DFT results

With HSE06, we obtain for NaAgO [F-43m] a calculated E_g^dir of 0.187 eV.